Computed values

| compound | space group | case | theory | remark | result |
|---|---|---|---|---|---|
| orthorhombic SrAgIn2 | Cmcm, orthorhombic | neutral antisite Ag on the In sublattice, supercell size: 32 atoms | HSE06 hybrid DFT | - | electronic density of states near the Fermi level (within about 0.4 eV) 0.338 states/eV per atom |
| hexagonal Ti4SiC2S | P-6m2, hexagonal | neutral S vacancy, relative to the pure elements, supercell of 32 atoms | r²SCAN-L | doubtful: it includes the strain energy of another functional's geometry | formation energy E_f 3.6 eV |
| tetragonal CaVF4 | I4_1md, tetragonal | Cl substituting for F (next to 1 Ca and 2 V), 1 out of 16 | DFT (PBEsol) | - | net spin magnetic moment per cell 12 μB; maximum local spin moment 2.372 μB |
| orthorhombic Ag2CuAlSn | Fmm2, orthorhombic | - | MACE-MPA-0 (machine-learned potential) | doubtful: it includes the strain energy of another functional's geometry | formation energy 0.1 eV atom⁻¹ |
| monoclinic Ca2CrTaO6 | C2/m, monoclinic | neutral Cr vacancy, supercell size: 40 atoms | HSE06 hybrid DFT | not the ground state; doubtful: the result may owe much to the strain of another method's geometry | calculated largest gap near EF 1.363 eV; calculated E_LUMO − E_HOMO 1.363 eV |
| W2C | - | (11-20) film, about 10 Å thick | DFT (PBEsol) | - | electronic density of states near the Fermi level (within about 0.2 eV) 0.619 states/eV per atom |
| monoclinic ordered Ta0.5Nb2.5VC2 | Pm, monoclinic | neutral antisite Ta on the Nb sublattice (site 1 of 5), relative to the pure elements, supercell of 24 atoms | r²SCAN+D3(BJ) | - | formation energy E_f -0.2 eV |
| orthorhombic ordered In0.5Al0.5P0.75As0.25 | Cmm2, orthorhombic | neutral As vacancy, relative to the pure elements, supercell of 32 atoms | PET-OMat-S (machine-learned potential) | - | formation energy E_f 2.5 eV |
| ZrW6B7 | C2/c | far pair | DFT (PBEsol) | - | electronic density of states near the Fermi level (within about 0.4 eV) 0.356 states/eV per atom |
| rhombohedral PtPd3Cu3 (0001) surface | R-3, rhombohedral | 8.7 Å thick film | HSE06 hybrid DFT | - | electron work function 5.2 eV |
| triclinic ordered NbWS2.5Se1.5 | P1, triclinic | - | DFT-LDA | - | electronic density of states near the Fermi level (within about 0.4 eV) 0.389 states/eV per atom |
| cubic WMn2 | Fd-3m, cubic | - | LAK | - | electronic density of states near the Fermi level (within about 0.4 eV) 1.161 states/eV per atom |
| monoclinic Nb9Pd25Ge2 | Cm, monoclinic | pair in the close arrangement | HSE06 hybrid DFT | doubtful: it includes the strain energy of another functional's geometry | pair interaction energy E_int (negative values indicate attraction) 1.183 eV |
| monoclinic K2SnBr4 (100) surface | C2/m, monoclinic | 12.4 Å thick film | DFT-LDA | - | conduction band minimum below the vacuum level 3.9 eV |
| Sc5AsSe4 | Immm | (100) surface, 7.6 Å film | rev-vdW-DF2 | - | electron work function 3.7 eV |
| trigonal MgPb2S3 (11-20) surface | P-3m1, trigonal | 12.0 Å thick film | r2SCAN meta-GGA | doubtful: the cells may differ in a second way, such as a distortion that only some of them made, so their differences needn't come from the stated change | conduction band minimum below the vacuum level 3.3 eV |
| orthorhombic BaPtNiAl5 (100) surface | Imm2, orthorhombic | 10.3 Å thick film | SOGGA | - | electronic density of states near the Fermi level (within about 0.2 eV) 0.561 states/eV per atom |
| Au4Ag3In2 | - | (001)-oriented slab, ~8 Å thick, indexed on the ordered crystal's axes, outermost Ag replaced by Ni | DFT (PBEsol) | - | electronic density of states near the Fermi level (within about 0.2 eV) 0.560 states/eV per atom |
| Nb2IrAl3 | - | (10-10)-oriented slab, ~9 Å thick, indexed on the ordered crystal's axes, outermost Al replaced by Cu | HISS | - | calculated electronic band gap 0.0 eV |
| 1T-vanadium disulfide | - | Cl substituting for S, 1 out of 18 | rVV10 | - | electronic density of states near the Fermi level (within about 0.4 eV) 0.650 states/eV per atom; spin polarisation in the vicinity of the Fermi level 7.99 %; net spin magnetic moment per cell 2.191 μB; maximum local spin moment 0.446 μB |
| orthorhombic La4Pt3Ag | Pmm2, orthorhombic | - | BEEF-vdW | - | electronic density of states near the Fermi level (within about 0.4 eV) 0.836 states/eV per atom |
| rhombohedral Zr3NbCo8 | R3m, rhombohedral | Ta substituting for Zr (next to 12 Co, 1 Nb and 3 Zr), 16.7% Ta doping | r²SCAN-L | - | electronic density of states near the Fermi level (within about 0.4 eV) 1.334 states/eV per atom |
| monoclinic MgY2HfO6 (010) surface | P2_1/c, monoclinic | 5.7 Å thick film | HSE06 hybrid DFT | - | calculated electronic band gap 4.5 eV |
| NbW2CrN2 | P4mm | - | DFT (PBEsol) | - | electronic density of states near the Fermi level (within about 0.4 eV) 0.362 states/eV per atom |
| monoclinic PtAu2Cu3 | C2/m, monoclinic | - | r2SCAN meta-GGA | - | cell parameter a 3.990 Å; length of lattice vector b 11.98 Å; lattice parameter c 7.090 Å |
| hexagonal HfAgZn (10-10) surface | P-62m, hexagonal | 13.4 Å thick film | HSE06 hybrid DFT | doubtful: it includes the strain energy of another functional's geometry | surface energy 1.6 J/m2 |
| K2NbCl2Br4 | C2/m | - | DFT (PBEsol) | without LO-TO splitting | highest-frequency Γ mode without LO–TO splitting 331 cm-1 |
| MgZn2 | C2/c | (001) surface, 9.7 Å film | DFT-LDA | - | electronic density of states near the Fermi level (within about 0.2 eV) 0.277 states/eV per atom |
| monoclinic CuBiO2 | C2/m, monoclinic | - | HSE06 hybrid DFT | - | atomic volume 18 Å³/atom |
| MgSc2Co | P4/mmm | - | HSE06 hybrid DFT | doubtful: the average over energy may be far from the value at the Fermi level itself, and can even change the other way | electronic density of states near the Fermi level (within about 0.4 eV) 0.300 states/eV per atom; spin polarisation in the vicinity of the Fermi level 62.67 % |
| orthorhombic CaFeRuSiP | Imm2, orthorhombic | - | mBEEF | doubtful: it includes the strain energy of another functional's geometry | ΔH_mix relative to CaFe2SiP (I4mm) and CaRu2SiP (I4mm) 28.80 meV atom⁻¹ |
| tetragonal CeRhIn5 | P4/mmm, tetragonal | Co substituting for Rh, 1 out of 4 | MACE-MPA-0 (machine-learned potential) | - | substitution energy E_sub 1.2 eV |